compound & space group & case & method & result \\
\hline
SnMg2Li & #8 & shear strain of +3% between the [100] and [010] directions & DFT-LDA & avg. NN distance rNN 2.936 Å; shortest Mg–X distance (X in the first shell) 2.990 Å; largest Mg–ligand distance in the first coordination shell 3.330 Å \\
MoCoB & Pnma & +1% biaxial strain in the (010) plane, other dimensions held & DFT (PBE) & avg. NN distance rNN 2.188 Å; shortest B–X distance (X in the first shell) 2.083 Å; largest B–ligand distance in the first coordination shell 2.446 Å \\
CaHgSnSe3 & P-6 & on the lattice of CaHgGeSe3 & DFT (PBE) & avg. NN distance rNN 2.739 Å; mean distance between the tin site and the 3 closest atoms 2.490 Å \\
InAl5N6 & P3m1 & +5.4% shear strain between [1-100] and [11-20] & DFT (PBEsol) & avg. NN distance rNN 1.906 Å; shortest Al–X distance (X in the first shell) 1.876 Å; largest Al–ligand distance in the first coordination shell 1.936 Å \\
ordered Ge0.5Si0.5O2 & #187 & lattice fixed to that of HfSiO4 & DFT (PBEsol) & avg. NN distance rNN 1.750 Å; mean distance between the germanium site and the 4 closest atoms 1.852 Å \\
ordered In0.5Ga0.5As & #156 & under biaxial strain of -3% in the (10-10) plane, other dimensions fixed & DFT (PBE) & avg. NN distance rNN 2.488 Å; shortest In–X distance (X in the first shell) 2.578 Å; largest In–ligand distance in the first coordination shell 2.613 Å \\
BiNaO2 & #166 & under biaxial strain of +4.5% in the (10-10) plane, other dimensions fixed & DFT (PBE) & avg. NN distance rNN 2.497 Å; shortest Bi–X distance (X in the first shell) 2.453 Å; largest Bi–ligand distance in the first coordination shell 2.482 Å \\
In3As2Sb & I-4m2 & - & DFT (PBE) & avg. NN distance rNN 2.717 Å; unit-cell parameter a 4.475 Å; c 18.91 Å; mean distance between the indium site and the 4 closest atoms 2.738 Å \\
ordered PtGe0.375Si0.625 & #6 & shear strain of +4.5% between the [010] and [100] directions & DFT-LDA & avg. NN distance rNN 2.412 Å; shortest Ge–X distance (X in the first shell) 2.467 Å; largest Ge–ligand distance in the first coordination shell 2.952 Å \\
InLuN2 & #123 & lattice fixed to that of LaInN2 & r2SCAN meta-GGA & avg. NN distance rNN 2.489 Å; mean distance between the lutetium site and the 6 closest atoms 2.521 Å \\
Nb2V2WMo & C2/m & on the lattice of Zr2V2WMo & DFT (PBE) & avg. NN distance rNN 2.784 Å; mean distance between the niobium site and the 16 closest atoms 3.141 Å \\
LuNbO4 & P-4m2 & on the lattice of ScNbO4 & r2SCAN meta-GGA & avg. NN distance rNN 2.053 Å; mean distance between the lutetium site and the 4 closest atoms 2.113 Å \\
Cu5W & #182 & shear strain of +3.6% between the [1-100] and [11-20] directions & DFT (PBEsol) & avg. NN distance rNN 2.519 Å; shortest Cu–X distance (X in the first shell) 2.506 Å; largest Cu–ligand distance in the first coordination shell 2.645 Å \\
Na5In3O4 & #12 & lattice fixed to that of In3Ag5O4 & DFT (PBE) & avg. NN distance rNN 2.159 Å; mean distance between the sodium site and the 2 closest atoms 2.154 Å \\
ScGaSi2O7 & C2 & on the lattice of ScInSi2O7 & DFT (PBEsol) & avg. NN distance rNN 1.731 Å; mean distance between the gallium site and the 6 closest atoms 2.073 Å \\
Sn3GeO8 & C2/m & -4.5% uniaxial strain along [100], other dimensions held & DFT (PBE) & avg. NN distance rNN 1.964 Å; shortest Sn–X distance (X in the first shell) 2.017 Å; largest Sn–ligand distance in the first coordination shell 2.095 Å \\
SnZrCa2O6 & #123 & lattice fixed to that of Pb2ZrSnO6 & DFT (PBE) & avg. NN distance rNN 2.235 Å; mean distance between the calcium site and the 12 closest atoms 2.940 Å \\
HfTiSiGe & #25 & lattice fixed to that of TiTaSiGe & DFT (PBEsol) & avg. NN distance rNN 2.574 Å; mean distance between the hafnium site and the 12 closest atoms 2.842 Å \\
CdZn4Te5 & I-4m2 & +1% uniaxial strain along [001], other dimensions held & DFT-LDA & avg. NN distance rNN 2.631 Å; shortest Te–X distance (X in the first shell) 2.612 Å; largest Te–ligand distance in the first coordination shell 2.767 Å \\
orthorhombic ZnGeN2 & #33 & under biaxial strain of +3% in the (001) plane, other dimensions fixed & DFT (PBEsol) & avg. NN distance rNN 1.934 Å; shortest Ge–X distance (X in the first shell) 1.886 Å; largest Ge–ligand distance in the first coordination shell 1.905 Å \\
ZrCl4 & #13 & shear strain of +2.4% between the [001] and [010] directions & PBE+D3(BJ) & avg. NN distance rNN 2.392 Å; shortest Cl–X distance (X in the first shell) 2.322 Å; largest Cl–ligand distance in the first coordination shell 2.682 Å \\
NbZrHf2O8 & #160 & lattice fixed to that of Hf2ZrGeO8 & r2SCAN meta-GGA & avg. NN distance rNN 2.147 Å; mean distance between the niobium site and the 8 closest atoms 2.145 Å \\
Ge2VSbTe5 & P3m1 & -2.25% biaxial strain in the (0001) plane, other dimensions held & rev-vdW-DF2 & avg. NN distance rNN 2.842 Å; shortest V–X distance (X in the first shell) 2.736 Å; largest V–ligand distance in the first coordination shell 2.818 Å \\
Al3InMg2O8 & #8 & lattice fixed to that of Cd2InAl3O8 & DFT (PBEsol) & avg. NN distance rNN 1.968 Å; mean distance between the magnesium site and the 4 closest atoms 2.020 Å \\